DFT results

hybrid DFT (HSE06) predicts that ScCu2InO4 [C2/m] (under -0.75% of biaxial strain in the (001) plane (on the ordered crystal's own axes)) has a calculated widest band gap in the vicinity of the Fermi level of 2.601 eV and a calculated highest occupied to lowest unoccupied eigenvalue gap of 2.601 eV.
DFT (r2SCAN) gives the (100) facet of theta-aluminum(III) oxide (11.6 Å thick film) a surface energy of 0.80 J/m². As measured, Al2O3 (phase not stated) has a mean surface energy of 0.905 J/m² (face).